Computed values

At the DFT-r2SCAN level, the (103) surface of Bi12In3CrO28 in P1 shows an E_surf of 0.6 J m⁻². According to r2SCAN+rVV10, the (310) surface of Y5AgTe4 in I4/m has an E_surf of 0.7 J m⁻². At the DFT-r2SCAN level, a (010) slab of RuNbO4 (ruthenium niobium oxide) in No. 65 shows an E_surf of 0.9 J m⁻². According to r2SCAN+rVV10, the (10-11) surface of TiP-type ZrAs in P63/mmc has an E_surf of 1.6 J m⁻². At the DFT-r2SCAN level, Ge2SiS6(011) surface in No. 72 shows an E_surf of 0.3 J m⁻². According to DFT-r2SCAN, the (11-3) surface of Ho2MgTiO6 in P21/c has an E_surf of 1.5 J m⁻². According to DFT-r2SCAN, a (213) slab of WCr2 intermetallic in No. 139 (spin-paired calculation) has an E_surf of 3.7 J m⁻². At the DFT-r2SCAN level, the (10-1) surface of Ni13Ga9 in C2/m (no spin) shows an E_surf of 1.8 J m⁻².